## short-circuited TaN(111)/Hf0.5Zr0.5O2(001)/TaN(111) capacitor with a polar Pca2_1 film and Ta-terminated electrodes, 8 cation planes thick, ordered alloy, rock-salt TaN strained to fit the film, abrupt single-domain model, polarization counted from cubic fluorite, with 1 O added for each outermost cation at its top interface
LDA on r²SCAN+rVV10 geometries results
remark: not checked against measurements; an electrode reconstructed
interface-averaged electron Schottky barrier in the up-polarized state minus that in the down-polarized state: -0.40 eV
energy difference between the two polarisation directions (upward minus downward): 0.42 J/m2

## a shorted capacitor of wurtzite Al0.67Sc0.33N (0001) between Mo(110) electrodes, 8 cation planes thick, ordered alloy with zigzag chains of the rarer cation, bcc Mo strained to fit the film, single domain, with Y in place of all the outermost cations at its top interface
LDA on r²SCAN+rVV10 geometries results
remark: not checked against measurements; an interface reacted; carriers spilled into the film in r2SCAN+rVV10, so barriers and fields reflect a pinned band edge, not the interface
interface-averaged electron Schottky barrier in the up-polarized state minus that in the down-polarized state: 0.65 eV

## ferroelectric Pca2_1 HfO2(111) film sandwiched between Ru(0001) electrodes under short-circuit conditions, 6 cation planes thick, hcp Ru strained to fit the film, abrupt single-domain model, polarization counted from cubic fluorite, with 1/2 F added for each outermost cation at its top interface
r²SCAN+rVV10 results
remark: not checked against measurements
interface-averaged electron Schottky barrier in the up-polarized state minus that in the down-polarized state: -0.25 eV
energy difference between the two polarisation directions (upward minus downward): -0.39 J/m2
top-electrode voltage at which both polarization states are equally stable (to first order): 0.61 V

## (0001)-oriented wurtzite Al0.67Sc0.33N sandwiched between bottom Mo(110) and top Al(111) in short circuit, 8 cation planes thick, ordered alloy with zigzag chains of the rarer cation, bcc Mo and fcc Al strained to fit the film, abrupt single-domain model
LDA on r²SCAN+rVV10 geometries results
remark: not checked against measurements; an electrode reconstructed
interface-averaged electron Schottky barrier in the up-polarized state minus that in the down-polarized state: -0.18 eV
energy difference between the two polarisation directions (upward minus downward): 0.10 J/m2

## ferroelectric Pca2_1 Hf0.5Zr0.5O2(111) film sandwiched between Ru(0001) electrodes under short-circuit conditions, 6 cation planes thick, ordered alloy, hcp Ru strained to fit the film, abrupt single-domain model, polarization counted from cubic fluorite, with Zr in place of all the outermost cations at its top interface
PBEsol on r²SCAN+rVV10 geometries results
remark: not checked against measurements
interface-averaged electron Schottky barrier in the up-polarized state minus that in the down-polarized state: 0.04 eV
energy difference between the two polarisation directions (upward minus downward): -0.03 J/m2

## a shorted capacitor of wurtzite AlN (0001) between Pt(111) electrodes, 8 cation planes thick, fcc Pt strained to fit the film, abrupt single-domain model, with 1/3 N removed and 1/3 O added for each outermost cation at its top interface
r²SCAN+rVV10 results
remark: not checked against measurements; an electrode reconstructed
interface-averaged electron Schottky barrier in the up-polarized state minus that in the down-polarized state: -0.37 eV
energy difference between the two polarisation directions (upward minus downward): 0.27 J/m2
top-electrode voltage at which both polarization states are equally stable (to first order): -0.10 V

## wurtzite-type Al0.67Sc0.33N(0001) capacitor with Ti-terminated TiN(111) electrodes at zero bias, 8 cation planes thick, ordered alloy with zigzag chains of the rarer cation, rock-salt TiN strained to fit the film, single domain, with Y in place of all the outermost cations at its top interface
TASK on r²SCAN+rVV10 geometries results
remark: not checked against measurements; the electrode is strained by up to 5.6%; an interface reacted; carriers spilled into the film in r2SCAN+rVV10, so barriers and fields reflect a pinned band edge, not the interface
interface-averaged electron Schottky barrier in the up-polarized state minus that in the down-polarized state: 0.41 eV

## a shorted capacitor of polar (Pca21) HfO2 (001) between Mo(110) electrodes, 8 cation planes thick, bcc Mo strained to fit the film, abrupt single-domain model, polarization counted from cubic fluorite, with 1 O added for each outermost cation at its top interface
TASK on r²SCAN+rVV10 geometries results
remark: not checked against measurements
interface-averaged electron Schottky barrier in the up-polarized state minus that in the down-polarized state: -0.50 eV

## shorted capacitor of wurtzite Al0.67Sc0.33N (0001) on Pt(111) and under Ti(0001), 8 cation planes thick, ordered alloy with zigzag chains of the rarer cation, fcc Pt and hcp Ti strained to fit the film, single domain
r²SCAN+rVV10 results
remark: not checked against measurements; an electrode reconstructed; an interface reacted
interface-averaged electron Schottky barrier in the up-polarized state minus that in the down-polarized state: -0.49 eV
energy difference between the two polarisation directions (upward minus downward): 2.58 J/m2
top-electrode voltage at which both polarization states are equally stable (to first order): -1.20 V

## short-circuited TiN(111)/Hf0.5Zr0.5O2(001)/TiN(111) capacitor with a polar Pca2_1 film and Ti-terminated electrodes, 8 cation planes thick, ordered alloy, rock-salt TiN strained to fit the film, abrupt single-domain model, polarization counted from cubic fluorite, with W in place of the metal of the electrode's first plane at its top interface
LDA on r²SCAN+rVV10 geometries results
remark: not checked against measurements
interface-averaged electron Schottky barrier in the up-polarized state minus that in the down-polarized state: 0.37 eV
energy difference between the two polarisation directions (upward minus downward): -1.13 J/m2

## a shorted capacitor of polar (Pca21) Hf0.5Zr0.5O2 (001) between W(110) electrodes, 8 cation planes thick, ordered alloy, bcc W strained to fit the film, abrupt single-domain model, polarization counted from cubic fluorite, with Ru in place of the metal of the electrode's first plane at its top interface
r²SCAN+rVV10 results
remark: not checked against measurements; an electrode reconstructed
interface-averaged electron Schottky barrier in the up-polarized state minus that in the down-polarized state: 0.05 eV
energy difference between the two polarisation directions (upward minus downward): -0.57 J/m2
top-electrode voltage at which both polarization states are equally stable (to first order): 0.48 V

## shorted capacitor of polar (Pca21) Hf0.5Zr0.5O2 (001) on Ti-ended TiN(111) and under Ta(110), 8 cation planes thick, ordered alloy, rock-salt TiN and bcc Ta strained to fit the film, abrupt single-domain model, polarization counted from cubic fluorite
LDA on r²SCAN+rVV10 geometries results
remark: not checked against measurements
interface-averaged electron Schottky barrier in the up-polarized state minus that in the down-polarized state: 0.53 eV
energy difference between the two polarisation directions (upward minus downward): -0.04 J/m2